First-principles data

[r²SCAN] C interstitial (C_i) near the interface, nitrided SiO2 on 4H-SiC polar faces, 5.5 Å into the amorphous SiO2 from interface 1, the Si face, (0001), of 4H-SiC against nitrided SiO2, bonded to 1 O + 1 Si at charge +2, bonded to 1 O + 2 Si at charge -1, Fermi level at the VBM of 4H-SiC, against graphite (remark: one site in one model; includes a wider rearrangement of the stack; the defect moves or rebonds away from this site; not checked against measurements): formation energy for a defect charge of -1 = 6.88 eV
[binary-encounter-Bethe (BEB) theory on G0W0 levels//ωB97X-D3(BJ)] gaseous Sb(vinyl), name: vinylantimony (remark: not checked against measurements): Maxwellian-averaged ionization rate coefficient at an electron temperature of 2 eV = 8.2e-16 m³/s, Maxwellian-averaged ionization rate coefficient at an electron temperature of 3 eV = 4.8e-15 m³/s, Maxwellian-averaged ionization rate coefficient at an electron temperature of 5 eV = 2.3e-14 m³/s, Maxwellian-averaged ionization rate coefficient at an electron temperature of 10 eV = 9.5e-14 m³/s
[B3LYP-D4/C-PCM] the fourth transition state in the aqueous cleavage of the Si-O bond of SiF3-OSi(OH)3 (a cluster model of SiO2) by HF2⁻, 2 further explicit waters, etchant at 1 mol/L, associative path; at this point: Si-O breaks: Si(central)–O(leaving) bond length = 3.069 angstrom, imaginary frequency magnitude = 55 cm^-1
[r²SCAN with HSE06 band edges] ordered ZnSe0.25S0.75 in No. 215, Na_i center, ordered alloy, under the most favorable growth conditions for the defect, Δμ_Na = -1.11 eV relative to the elemental phase (remark: a lower state may be missing; not checked against measurements): formation energy (charge +1, Fermi level at VBM) = -0.34 eV, formation energy (charge -1, Fermi level at VBM) = 5.75 eV, E_form (E_F at midgap) = 1.18 eV
[harmonic transition-state theory on r²SCAN+rVV10//rev-vdW-DF2] reaction Hf(MeCp)(NH)* + H* → Hf(NH)* + MeCpH* on Hf/N-terminated HfN(100), MeCpH: 1-methylcyclopentadiene (remark: the same calculation in rev-vdW-DF2 missed its lab check on barriers; the saddle is only one stage's, and another may be higher; a lower path, on which other bonds change too, may exist; DFT didn't follow the whole path): log10 k_fwd (s⁻¹ per site, unit coverages) at 200 °C = -13.6, log10 k_fwd (s⁻¹ per site, unit coverages) at 300 °C = -9.2, log10 k_fwd (s⁻¹ per site, unit coverages) at 400 °C = -6.1, log10 of the reverse rate constant in s⁻¹ at 300 °C, per site at unit coverages = 7.8
[r²SCAN] Ag in No. 225, under uniaxial tension along [100], all other stress components relaxed (remark: past the first instability in r2SCAN): ρv² of the slowest elastic wave at 12.5% elongation = -3.0 GPa, ρv² of the slowest elastic wave at 20% elongation = -10.1 GPa, ρv² of the slowest elastic wave at 30% elongation = -13.5 GPa
[rev-vdW-DF2] a layer of atomic O on the Si-terminated TaSi2(10-12) surface, 9.8 O atoms/nm² (remark: this method missed its lab check on pure metals; metastable, as a structure with one of the layer's atoms under the surface lies lower): mean adsorption energy per adsorbed O atom with respect to gaseous H2O minus H2, negative = exothermic = -1.48 eV
[HSE06 ΔSCF on r²SCAN geometries] amorphous Ga-Zn oxide (Ga:Zn = 1:2), O atom (of a hydroxyl; neighbours Zn at 2.05 Å (which has 4 O), Ga at 2.19 Å (5 O), Zn at 2.19 Å (5 O); H at 0.968 Å; 0.97 Å from the defect) at interstitial H (charge -1; as a hydroxyl; nearest metals Zn at 2.5 Å, Zn at 2.6 Å, Ga at 2.7 Å, Zn at 2.7 Å and Ga at 2.7 Å) (remark: a learned potential made the glass; metals trap two of the electrons, and in HSE06 such forms are almost never as stable as charge +1; includes a lasting rearrangement of the glass; without the cell's charged background, about 0.2 eV higher per unit of positive charge): O 1s BE shift vs. mean O BE of the defect-free film = 1.36 eV
[LAK on r²SCAN geometries] amorphous indium gallium zinc oxide with an atomic ratio of In:Ga:Zn = 3:2:1, In atom (with a share of the trapped electrons; neighbours O at 2.08, 2.13, 2.16 and 2.19 Å; nearest metal In at 2.90 Å; 4.51 Å from the defect) at interstitial H (charge -1; as a hydroxyl; nearest metals Ga at 2.4 Å, In at 2.5 Å, In at 2.8 Å, In at 3.0 Å and In at 3.6 Å) (remark: such values missed their lab check, which had only other elements; a learned potential made the glass; it may ionize in a larger cell; metals trap two of the electrons, and in HSE06 such forms are almost never as stable as charge +1): ¹¹⁵In quadrupolar coupling constant C_Q = 117 MHz, quadrupolar asymmetry parameter η_Q = 0.48
[HSE06 on r²SCAN geometries] amorphous oxide of In and Ga in the atomic ratio 1:5, Ga atom (bonded to 5 O at 1.88 to 2.02 Å) (the higher in coupling of 2 such), no defects, quench #8 (remark: such values missed their lab check; a learned potential made the glass): ⁷¹Ga quadrupole coupling constant (C_Q) = 16.7 MHz
[transition-state theory with Eckart tunneling on CCSD(T)//ωB97X-D3(BJ)] gas-phase proton-transfer reaction NbHCl4 + H2 → NbH2Cl3 + HCl (remark: the same calculation in ωB97M-V missed its lab check on rates; its basis overbinds saddles with such heavy atoms, so the barrier is probably too low): log₁₀[k_∞(100 °C)/(cm³ molec⁻¹ s⁻¹)] = -29.5, log₁₀[k_∞(200 °C)/(cm³ molec⁻¹ s⁻¹)] = -25.8, log₁₀[k_∞(300 °C)/(cm³ molec⁻¹ s⁻¹)] = -23.3, log₁₀[k_∞(400 °C)/(cm³ molec⁻¹ s⁻¹)] = -21.6
[RPBE//rev-vdW-DF2] adsorbed SiH2CH3 on the silicon-terminated (111) surface of NiSi2 already bearing 5.2 CH3 per square nanometer, slab cell with a surface area of 1.15 nm² (remark: the same calculation in rev-vdW-DF2 missed its lab check on clean surfaces): energy of formation from CH4(g), SiH4(g) and H2(g) = 0.69 eV, weakening of adsorption relative to the clean surface (positive if weaker) = 0.62 eV
[r²SCAN] bixbyite In2O3, V_In–V_O, In site, CN = 6 (O), d_avg = 2.19 Å, M = 2 μB (q = +3), 1 μB (q = +2) (remark: the same atoms are lower as another defect; one charge would lose its carrier to a band; such energies were too low in their lab check): vertical emission energy for radiative capture of an electron by the defect in charge state +3 = 1.23 eV
[r²SCAN ΔSCF on r²SCAN+rVV10 geometries] α-cristobalite SiO2(101) with 2.4 OSiMe3 and 2.4 OH per nm², C atom (in a molecule with no bond to the surface; bonded to 3 H and C; 2.2 Å above the adsorbate-free surface's top heavy atom) of intact adsorbed Hf(MeCp)2Me(OMe), coverage 0.61 per nm² (remark: its lab check passed, but had no case like this; one of several forms of this termination): BE(C 1s) relative to E_vac of the surface prior to adsorption (single-line experimental calibration) = 289.68 eV
[DD-r²SCAN] zinc-blende ZnS, Au_Zn center, most stable geometry for each charge state (remark: not checked against measurements): minimum principal component of the elastic dipole tensor for q = 0 (positive = expansive) = -0.4 eV, median of the three elastic dipole tensor eigenvalues for the defect with charge 0 (positive when the crystal tends to expand) = 3.5 eV, largest eigenvalue of the defect force-dipole tensor at charge 0 (positive when the defect expands the lattice) = 5.3 eV
[LAK on r²SCAN geometries] amorphous oxide of In and Zn in the atomic ratio 1:5, Zn atom (bonded to 3 O; 2.57 Å from the defect) at interstitial H (charge -1; as a hydroxyl; nearest metals Zn at 2.5 Å, Zn at 2.5 Å, Zn at 2.5 Å, Zn at 2.6 Å and Zn at 3.1 Å) (remark: such values missed their lab check; a learned potential made the glass; it may ionize in a larger cell; metals trap two of the electrons, and in HSE06 such forms are almost never as stable as charge +1): electric quadrupole interaction constant C_Q(⁶⁷Zn) = 11.4 MHz
[ωB97M-V//ωB97X-D3(BJ)] gas-phase dissociative ionization e⁻ + AlCl2(hmds) → AlCl(hmds)⁺ (rearranged) + Cl + 2 e⁻, hmds: bis(trimethylsilyl)amido (remark: not checked against measurements): reaction threshold energy from thermochemistry at 0 K = 11.05 eV
[r²SCAN] amorphous indium gallium zinc oxide with an atomic ratio of In:Ga:Zn = 2:3:1, Zn atom (bonded to 4 O; to 5 O without the defect; 2.67 Å from the defect) at an O vacancy (charge +2; the missing O was bonded to 2 In, 1 Ga and 1 Zn; nearest metals In at 2.3 Å, In at 2.6 Å, Zn at 2.7 Å, Ga at 2.7 Å and In at 3.4 Å) (remark: not checked against measurements; a learned potential made the glass; without the cell's charged background, about 0.2 eV higher per unit of positive charge; with the core hole its sign may differ): initial-state ΔBE(Zn 1s) vs. the Zn mean in the defect-free film = 0.59 eV, defect-induced initial-state shift in the Zn 1s binding energy of the same atom = 0.38 eV
[PBEsol on r²SCAN geometries] Mo3Al in No. 223, Pt_Mo center (remark: not checked against measurements): dissolution energy of Pt with elemental bulk Pt and Mo as reference states = 0.34 eV
[r²SCAN] amorphous oxide of In and Zn in the atomic ratio 1:1, O atom (bonded to 2 In and 2 Zn; 3.54 Å from the defect) at an O vacancy (charge 0; the missing O was bonded to 1 In and 2 Zn; nearest metals Zn at 1.4 Å, Zn at 1.7 Å, In at 1.9 Å, Zn at 3.4 Å and Zn at 3.5 Å) (remark: such values missed their lab check; a learned potential made the glass): nuclear quadrupole coupling constant C_Q of ¹⁷O = 2.65 MHz, quadrupolar asymmetry parameter η_Q = 0.89
[r²SCAN+rVV10] hydroxylated (001)-oriented monoclinic HfO2 surface with 7.6 × 10¹⁴ bridging OH/cm², band of the O-H stretch of hydrogen-bonded OH bonded to two Hf (the higher in wavenumber of 2 such; one mode per cell) at the reacting site after the step O-H* + O-HfCl3* → (O)2HfCl2* + HCl (earlier: HfCl4 binds at O-H and loses Cl as HCl; one surface proton had also moved), 1.1 nm² per periodic cell (remark: such values missed their lab check in r2SCAN+rVV10; the product may have lower forms; rough for a hydrogen-bonded group): band position with Morse anharmonic correction = 3108 cm^-1
[GGA-PBEsol] 2-atom W cluster on the bare RuAl(110) surface, putative global minimum, unreacted with the surface (remark: the same calculation in r2SCAN+rVV10 missed its lab check): energy gain per atom on clustering of isolated adatoms (positive if clustering is favourable) = 0.11 eV, detachment energy of one atom to an isolated adatom = 0.22 eV, E_form per atom (vs. bulk metal) = 1.84 eV, E_b = (E_slab + n E_atom − E_cluster/slab)/n = 7.30 eV
[LAK on r²SCAN geometries] amorphous oxide of In and Ga in the atomic ratio 1:1, O atom (bonded to 1 In and 2 Ga; to 2 In and 2 Ga without the defect; 2.48 Å from the defect) at interstitial H (charge -1; as a hydroxyl; nearest metals In at 2.5 Å, In at 2.5 Å, In at 2.6 Å, In at 2.8 Å and Ga at 3.0 Å) (remark: such values missed their lab check; a learned potential made the glass; metals trap two of the electrons, and in HSE06 such forms are almost never as stable as charge +1; includes a lasting rearrangement of the glass): nuclear quadrupole coupling constant C_Q of ¹⁷O = 4.05 MHz
[DD-PBE0 on r²SCAN+rVV10 geometries] perovskite BaTiO3 with 1 Mg for Ti and 2 Nb for Ti in 8 formula units, lowest arrangement found, stress-free, space group Cm (remark: not checked against measurements): computed VBM–CBM gap = 3.73 eV
[RPBE on r²SCAN+rVV10 geometries] FE PbZr0.5Ti0.5O3 (tetragonal, P4mm, (001) orientation) between the Ni-terminated faces of two NiAl(001) electrodes shorted together, 17 cation planes thick, ending in PbO, ordered alloy, CsCl-type NiAl strained to fit the film, abrupt single-domain model (remark: not checked against measurements): out-of-plane electric field E_film (negative if opposed to the polarization P) = -2.1 MV/cm
[harmonic transition-state theory on r²SCAN+rVV10//rev-vdW-DF2] CH3CH2I* → CH2CH2I* + H* step on ruthenium(0001) carrying 3.1 preadsorbed N,N'-dimethylacetamidinate (Me-amd) ligands per nm², 1.59 nm² cell, Me-amd: N,N'-dimethylacetamidinate (remark: the same calculation in rev-vdW-DF2 missed its lab check on clean surfaces' barriers; only an estimate, as no saddle converged; may be too fast, as any rise to the separated fragments isn't counted; a reactant or product has no intact minimum; further bonds break past the saddle): log10(k_1/s⁻¹), forward step, T = 200 °C = 6.2, log10(k_1/s⁻¹), forward step, T = 300 °C = 7.3, log10(k_1/s⁻¹), forward step, T = 400 °C = 8.1
[HISS + transition-state theory with r²SCAN prefactors] V_OH defect (one H inside an O vacancy) in a-In-Sn-Zn-O with In:Sn:Zn = 1:1:1, mean value over the sites (remark: a learned potential made the glass; not checked against measurements; in r2SCAN it would probably ionise first at some sites): log10 of the hop rate (s⁻¹) for the lowest-barrier jump of metal-bound H to form a hydroxyl, charge state +1, 100 °C = -4.8, log10 of the hop rate (s⁻¹) for the lowest-barrier jump of metal-bound H to form a hydroxyl, charge state +1, 250 °C = 0.3, log10 of the hop rate (s⁻¹) for the lowest-barrier jump of metal-bound H to form a hydroxyl, charge state +1, 400 °C = 3.3
[RPBE//rev-vdW-DF2] the reaction Ti(N(CH3)2)4(g) + 4 SiH2I2(g) → TiSi2(s) + 2 SiI4(g) + 2 HN(CH3)2(g) + 2 CH3NCH2(g) + 4 H2(g) (remark: this method missed its lab check, putting depositions too far uphill): reaction energy without zero-point or thermal corrections = 1.99 eV, Δ_rG at 200 °C, p_i = 1 bar for every gas = -0.99 eV, Δ_rG at 300 °C, p_i = 1 bar for every gas = -1.55 eV, Δ_rG at 400 °C, p_i = 1 bar for every gas = -2.12 eV
[r²SCAN] amorphous In-Ga oxide (In:Ga = 3:1), In atom (bonded to 5 O; 3.60 Å from the defect) at an O vacancy with one H 2.3 Å away (charge -1; as H on metal; the missing O was bonded to 3 In; the metals nearest to the vacant site are In at 1.3 Å, In at 2.0 Å, In at 2.5 Å, In at 3.7 Å and In at 3.8 Å) (remark: not checked against measurements; a learned potential made the glass; the structure isn't a minimum in HSE06; it may ionize in a larger cell; metals trap two of the electrons, and in HSE06 such forms are almost never as stable as charge +1; without the cell's charged background, about 0.2 eV higher per unit of positive charge; with the core hole its sign may differ): initial-state ΔBE(In 1s) vs. the In mean in the defect-free film = -0.36 eV, defect-induced initial-state shift in the In 1s binding energy of the same atom = -0.14 eV
[RPBE//rev-vdW-DF2] Al(CH3)2Cl* → Al(CH3)Cl* + CH3* on Al/Rh-terminated RhAl(110) with 15.8 Rh/nm² preadsorbed, slab cell with a surface area of 1.01 nm² (remark: no saddle, as the path falls straight to the products; the top lies below the separated reactants or products): apparent barrier along the proposed path, referenced to the gas-phase reactant = -1.18 eV
[GGA-PBEsol] clean, 2×1-reconstructed (001) face of silicon, band of the Si-Ge stretch of GeH3 bonded to Si (mixed with the motion of the slab's own bonds; one mode per cell) at the reacting site after the step GeH4(g) → GeH3* + H* (at the two atoms of one dimer (bare Si and bare Si)), 2.4 nm² per periodic cell (remark: the product may have lower forms): harmonic frequency = 406 cm^-1
[rev-vdW-DF2] a bilayer of GaSe-type GaInS2 (S-In-Ga-S from the bottom) on HfSe2 in AbC BccB stacking, sites lettered from the bottom, anions in capitals, strained to a common lattice (remark: not checked against measurements): energy of the valence band top measured from the vacuum level above = -5.390 eV, E_CBM − E_vac (top side) = -4.904 eV